crystal; system; theory; remark; shortest bond length Hf-O [Å]; longest bond length Hf-O [Å]; bond length Hf-N (to the adsorbate) [Å]
bare monoclinic-phase HfO2 (001) substrate; "surface Hf atom (bonded to 5 O, and to N of the adsorbate; 0.8 Å below the adsorbate-free surface's top heavy atom) beside intact adsorbed aniline, coverage 0.95 × 10¹⁴ cm⁻²"; r2SCAN+rVV10; the surface is metastable, as it has a lower form; 1.99; 2.33; 2.37